Crystal & Case & Method & Remark & Result \\
\hline
Pt(001)/P4mm-PbTiO₃(001)/Pt(001) junction in short circuit & 17 cation planes thick, ending in TiO2, fcc Pt strained to fit the film, abrupt single-domain model, with Hf in place of all the outermost cations at its top interface, at the top electrode & LDA on r²SCAN+rVV10 geometries & the same calculation in r2SCAN+rVV10 missed its lab check; a band edge may be pinned at the Fermi level; includes any change in the interface's bonding & change in the electron barrier on polarization switching (pointing away from the electrode minus toward it) -0.99 eV \\
shorted ferroelectric capacitor with P4mm BaTiO₃(001) meeting the terminal Ir plane of IrAl(001) at both interfaces & thickness 17 cation planes, terminated by BaO, IrAl in the CsCl structure strained to match the ferroelectric, abrupt junctions, single-domain state & r²SCAN+rVV10 & this method missed its lab check; the electrode is strained by up to 6.2%; carriers spilled into the film in r2SCAN+rVV10, so barriers and fields reflect a pinned band edge, not the interface; includes any change in the interface's bonding & change in the electron barrier on polarization switching (pointing away from the electrode minus toward it) -1.00 eV; change in the electron barrier on polarization switching (pointing away from the electrode minus toward it, scaled to a thick film) -0.80 eV; effective screening length -0.102 Å \\
a shorted capacitor of polar (Pca21) Hf0.5Zr0.5O2 (001) between Ti-ended TiN(111) electrodes & 8 cation planes thick, ordered alloy, rock-salt TiN strained to fit the film, abrupt single-domain model, polarization counted from cubic fluorite, with 1/6 O removed for each outermost cation at its top interface, at the top electrode & PBEsol on r²SCAN+rVV10 geometries & the same calculation in r2SCAN+rVV10 missed its lab check; a band edge is near the Fermi level in r2SCAN+rVV10, so carriers may spill into the film; includes any change in the interface's bonding & change in the electron barrier on polarization switching (pointing away from the electrode minus toward it) 0.40 eV \\
shorted ferroelectric capacitor with P4mm BaTiO₃(001) meeting the terminal Ru plane of RuAl(001) at both interfaces & 16 cation planes thick, ending in TiO2 below and BaO above, CsCl-type RuAl strained to fit the film, abrupt single-domain model, at the top electrode & RPBE on r²SCAN+rVV10 geometries & the same calculation in r2SCAN+rVV10 missed its lab check; the electrode is strained by up to 5.9%; carriers spilled into the film in r2SCAN+rVV10, so barriers and fields reflect a pinned band edge, not the interface; includes any change in the interface's bonding & change in the electron barrier on polarization switching (pointing away from the electrode minus toward it) 0.04 eV \\
wurtzite-phase Al₀.₇₅Sc₀.₂₅N (0001) layer between two grounded Ta-terminated TaC (111) contacts & 8 cation layers thick, ordered alloy with minority cations in zigzag chains, rock-salt TaC strained to match the film, abrupt interfaces, single domain & LDA on r²SCAN+rVV10 geometries & the same calculation in r2SCAN+rVV10 missed its lab check; includes any change in the interface's bonding & change in the electron barrier on polarization switching (pointing away from the electrode minus toward it) 0.82 eV \\
a shorted capacitor of tetragonal (P4mm) PbTiO3 (001) between SrO-ended SrRuO3(001) electrodes & 17 cation planes thick, ending in TiO2, cubic perovskite SrRuO3 strained to fit the film, abrupt single-domain model, with Zr in place of all the outermost cations at its top interface, at the top electrode & RPBE on r²SCAN+rVV10 geometries & the same calculation in r2SCAN+rVV10 missed its lab check; sensitive to spin; a band edge is near the Fermi level in r2SCAN+rVV10, so carriers may spill into the film; carriers spilled into the film in r2SCAN+rVV10, so barriers and fields reflect a pinned band edge, not the interface; includes any change in the interface's bonding & change in the electron barrier on polarization switching (pointing away from the electrode minus toward it) 0.72 eV \\
tetragonal-phase (P4mm) BaTiO₃(001) with RuO₂-terminated SrRuO₃(001) top and bottom contacts shorted together & BaO-terminated film of 17 cation planes, cubic perovskite SrRuO₃ electrodes coherently strained to the film, sharp interfaces, monodomain & PBEsol with a finer k-mesh on r²SCAN+rVV10 geometries & the same calculation in r2SCAN+rVV10 missed its lab check; sensitive to spin; a band edge may be pinned at the Fermi level; includes any change in the interface's bonding & change in the electron barrier on polarization switching (pointing away from the electrode minus toward it) 0.68 eV \\
a shorted capacitor of wurtzite GaN (0001) between Cr(110) electrodes & 8 cation planes thick, bcc Cr strained to fit the film, single domain & PBEsol on r²SCAN+rVV10 geometries & the same calculation in r2SCAN+rVV10 missed its lab check; an interface reacted; sensitive to spin; carriers spilled into the film in r2SCAN+rVV10, so barriers and fields reflect a pinned band edge, not the interface; includes any change in the interface's bonding & change in the electron barrier on polarization switching (pointing away from the electrode minus toward it) -1.42 eV \\
a shorted capacitor of wurtzite Al0.67Sc0.33N (0001) between Pt(111) electrodes & 8 cation planes thick, ordered alloy with zigzag chains of the rarer cation, fcc Pt strained to fit the film, abrupt single-domain model, with 2/3 N added for each outermost cation at its top interface, at the top electrode & LDA on r²SCAN+rVV10 geometries & the same calculation in r2SCAN+rVV10 missed its lab check; an electrode reconstructed; includes any change in the interface's bonding & change in the electron barrier on polarization switching (pointing away from the electrode minus toward it) 0.11 eV \\
shorted capacitor of polar (Pca21) Hf0.5Zr0.5O2 (001) on W(110) and under Mo(110) & 8 cation planes thick, ordered alloy, bcc W and bcc Mo strained to fit the film, abrupt single-domain model, polarization counted from cubic fluorite, at the bottom electrode & LDA on r²SCAN+rVV10 geometries & the same calculation in r2SCAN+rVV10 missed its lab check; sensitive to the k-mesh; includes any change in the interface's bonding & change in the electron barrier on polarization switching (pointing away from the electrode minus toward it) -0.30 eV \\
a shorted capacitor of wurtzite Al0.75Sc0.25N (0001) between N-ended TaN(111) electrodes & 8 cation planes thick, ordered alloy with zigzag chains of the rarer cation, rock-salt TaN strained to fit the film, abrupt single-domain model & PBEsol with a finer k-mesh on r²SCAN+rVV10 geometries & the same calculation in r2SCAN+rVV10 missed its lab check; an electrode reconstructed; includes any change in the interface's bonding & change in the electron barrier on polarization switching (pointing away from the electrode minus toward it) -0.39 eV \\
shorted capacitor of wurtzite Al0.67Sc0.33N (0001) on Ti-ended TiN(111) and under Ru(0001) & 8 cation planes thick, ordered alloy with zigzag chains of the rarer cation, rock-salt TiN and hcp Ru strained to fit the film, abrupt single-domain model, at the bottom electrode & LDA on r²SCAN+rVV10 geometries & the same calculation in r2SCAN+rVV10 missed its lab check; the bottom electrode is strained by up to 5.6%; includes any change in the interface's bonding & change in the electron barrier on polarization switching (pointing away from the electrode minus toward it) -0.88 eV \\